Calculations on the reaction HfCp(NMe2)3 → Hf(C5H5)(NMe2)2* + NMe2* (HfCp(NMe2)3 = (cyclopentadienyl)tris(dimethylamido)hafnium) at a full inhibitor layer of trimethylamine (bound by NMe3 → C3H8N* + ½ H2; 3.2 per nm²), less one molecule per cell, on clean ruthenium (0001) surface (1.57 nm² cell) with optB88-vdW//r2SCAN+rVV10 (remark: not checked against measurements; the inhibitors move aside, over an unknown barrier) yield a reaction energy (from the separated reactants to the adsorbed products) of 1.20 eV.

Calculations on the reaction Hf(OiPr)4 → C12H27HfO4* + H* (by C-H scission; Hf(OiPr)4 = tetraisopropoxohafnium) on clean molybdenum (110) surface (1.54 nm² cell) with RPBE//r2SCAN+rVV10 (remark: not checked against measurements) yield a reaction energy (from the separated reactants to the adsorbed products) of -0.25 eV.